DFT results

Crystal & Space group & Theory & Result \\
\hline
trigonal Pb$_{2}$Al$_{2}$Te$_{5}$ & P$\bar{3}$m1, #164 & rVV10 & mass density 5.77 g cm⁻³ \\
tetragonal BaIr$_{2}$P$_{2}$ & I4/mmm, #139 & r²SCAN & mass density 9.70 g cm⁻³; decomposition energy ΔE$_{d}$ (compound minus competing phases) 28 meV per atom; E$_{coh}$ 5.59 eV atom⁻¹; density of states at the Fermi level 0.49 per eV per atom \\
orthorhombic Ba$_{3}$CaMoO$_{7}$ & Cmcm, #63 & r²SCAN & mass density 5.72 g cm⁻³; E$_{coh}$ 5.73 eV atom⁻¹ \\
cubic NbMo & Pm$\bar{3}$m, #221 & r²SCAN & mass density 9.40 g cm⁻³; E$_{coh}$ 6.16 eV atom⁻¹; density of states at the Fermi level 0.55 per eV per atom \\
orthorhombic BaPtBiAs & Cmcm, #63 & r2SCAN+rVV10 & mass density 9.66 g cm⁻³; decomposition energy ΔE$_{d}$ (compound minus competing phases) 38 meV per atom; E$_{coh}$ 4.34 eV atom⁻¹; density of states at the Fermi level 0.38 per eV per atom \\
monoclinic YZr$_{3}$S$_{6}$ & C2/m, #12 & r²SCAN & mass density 4.18 g cm⁻³; decomposition energy ΔE$_{d}$ (compound minus competing phases) 13 meV per atom; E$_{coh}$ 5.88 eV atom⁻¹; density of states at the Fermi level 0.47 per eV per atom \\
rhombohedral CaB$_{2}$H$_{6}$ & R$\bar{3}$, #148 & r²SCAN & mass density 1.52 g cm⁻³; E$_{coh}$ 3.54 eV atom⁻¹ \\
tetragonal RbCuTe$_{2}$ & P4/nmm, #129 & r2SCAN+rVV10 & mass density 5.47 g cm⁻³; decomposition energy ΔE$_{d}$ (compound minus competing phases) 21 meV per atom; E$_{coh}$ 3.06 eV atom⁻¹; density of states at the Fermi level 0.38 per eV per atom \\